Calculated properties

With ωB97M-V//r2SCAN+rVV10 with a CCSD(T) cluster correction, we obtain for the ligand transfer F* + GeCl4 → Cl* + GeFCl3, which hands Cl to a top Si atom (originally bonded to 3 O and 1 F) on amorphous SiO2 with 4.1 F per nm² (1.45 nm² cell) (remark: r2SCAN+rVV10 missed its lab check on barriers; one patch of a glass that a learned potential made; the surface is metastable, as it has a lower form) an energy barrier from the adsorbed state of 2.35 eV, an apparent activation barrier relative to the separated reactants of 1.78 eV, an E$_{TS}$ − E$_{products}$(ads) of 1.25 eV and an overall barrier including desorption (largest rise from any state to a later one) of 2.35 eV.